Computed values

Crystal & Symmetry & Case & Theory & Remark & Result \\
\hline
wurtzite zinc oxide & - & Cd on the Zn site (Cd$_{Zn}$), ground-state configuration in each charge state & r²SCAN & not checked against measurements & relaxation volume (charge 0) 7.5 Å³; slope of the formation energy with tensile biaxial strain in the (001) plane (charge 0) -75 meV/%; slope of the formation energy with tensile strain under uniaxial stress along [100] (charge 0) -20 meV/% \\
ZnTe & F-43m & vacancy of Zn, in its lowest form at each charge & DD-r2SCAN & not checked against measurements & relaxation volume (charge -1, Fermi level at the valence band top) -15.9 Å³; relaxation volume (charge -1, Fermi level at the conduction band bottom) -32.8 Å³; slope of the formation energy with tensile biaxial strain in the (001) plane (charge -1, Fermi level at the valence band top) 46 meV/%; slope of the formation energy with tensile strain under uniaxial stress along [110] (charge -1, Fermi level at the valence band top, minimum over orientations) 5 meV/%; slope of the formation energy with tensile strain under uniaxial stress along [110] (charge -1, Fermi level at the valence band top, maximum over orientations) 40 meV/% \\
Ti$_{2}$AlC & P6$_{3}$/mmc & P$_{i}$ diffusion, at the highest saddle for 3D diffusion, P coordinated by 3 Ti and 3 Al, host C displaced off lattice sites & r²SCAN & rough, from a coarse k-mesh & relaxation volume 14.1 Å³ \\
HfO2 & Pca21 & C on O's site next to Y on Hf's site, in its lowest form at each charge & HSE & not checked against measurements & relaxation volume (charge -1, Fermi level at the valence band top) 10.6 Å³; relaxation volume (charge -1, Fermi level at the conduction band bottom) 9.2 Å³; slope of the formation energy with tensile biaxial strain in the (001) plane (charge -1, Fermi level at the valence band top) -92 meV/%; slope of the formation energy with tensile strain under uniaxial stress along [100] (charge -1, Fermi level at the valence band top) -64 meV/% \\
zinc-blende CdTe & F-43m & Ge on Cd's site, in its lowest form at each charge & r²SCAN & not checked against measurements & relaxation volume (charge +1, Fermi level at the valence band top) 3.6 Å³; relaxation volume (charge +1, Fermi level at the conduction band bottom) 16.4 Å³; slope of the formation energy with tensile biaxial strain in the (001) plane (charge +1, Fermi level at the valence band top) -6 meV/%; slope of the formation energy with tensile strain under uniaxial stress along [110] (charge +1, Fermi level at the valence band top) -3 meV/% \\
rock-salt magnesium oxide & - & H–Sc complex (H$_{i}$–Sc$_{Mg}$), ground-state configuration in each charge state & DD-r2SCAN & not checked against measurements & relaxation volume (charge 0) 11.3 Å³; slope of the formation energy with tensile biaxial strain in the (001) plane (charge 0) -178 meV/%; slope of the formation energy with tensile strain under uniaxial stress along [110] (charge 0, minimum over orientations) -84 meV/%; slope of the formation energy with tensile strain under uniaxial stress along [110] (charge 0, maximum over orientations) -83 meV/% \\
bixbyite In2O3 & Ia-3 & Al on In's site next to W on In's site, in its lowest form at each charge & HSE & an unsure charge correction; not checked against measurements & relaxation volume (charge +3, Fermi level at the valence band top) -10.1 Å³; relaxation volume (charge +3, Fermi level at the conduction band bottom) 7.7 Å³ \\
zinc-blende gallium phosphide & - & Si–Si complex (Si$_{Ga}$–Si$_{Ga}$), ground-state configuration in each charge state & HSE & the pair may not be bound; not checked against measurements & relaxation volume (charge +2, Fermi level at the valence band top) -5.5 Å³; relaxation volume (charge +2, Fermi level at the conduction band bottom) -11.9 Å³; slope of the formation energy with tensile biaxial strain in the (001) plane (charge +2, Fermi level at the valence band top, minimum over orientations) 32 meV/%; slope of the formation energy with tensile biaxial strain in the (001) plane (charge +2, Fermi level at the valence band top, maximum over orientations) 39 meV/%; slope of the formation energy with tensile strain under uniaxial stress along [110] (charge +2, Fermi level at the valence band top, minimum over orientations) 16 meV/%; slope of the formation energy with tensile strain under uniaxial stress along [110] (charge +2, Fermi level at the valence band top, maximum over orientations) 20 meV/% \\